DFT results

CH3OH adsorbed on Ru(0001) with an Cl precoverage of 5.9 nm⁻², periodic surface cell of 1.02 square nanometres by r2SCAN+rVV10//rev-vdW-DF2 (remark: the same calculation in rev-vdW-DF2 missed its lab check on clean surfaces) -> adsorbate binding energy (negative = attractive) -1.07 eV, shift in adsorption energy vs. the clean surface (positive if weaker) -0.15 eV